DFT results

1. single interstitial P atom in a-TaC, initially placed in the largest voids and relaxed, averaged over sites: r²SCAN (remark: a learned potential made the glass) Bader effective charge of P at its stable site, positive for electron loss -0.36 e, volume of the Bader basin of P at its resting site 15.6 Å³, P magnetic moment at the energy minimum 0 μ_B, distance from P to its nearest neighbor at rest 2.11 angstrom
2. freestanding HfO2 membrane with (111) faces and 5 cation layers, derived from the centrosymmetric Pbcn polymorph, indices for (a, b, c) = (4.9, 5.7, 5.2) Å, 1 HF(ads) per 48 Å² on each side: PBEsol on r2SCAN+rVV10 geometries (remark: not checked against measurements; it may have no barrier to the lower form; only metastable) surface energy σ (mean of both faces, relative to the crystal and free HF at 0 K) 0.6 J/m2, excess energy over the bulk monoclinic (P21/c) polymorph and free HF molecules at 0 K 302.0 meV per cation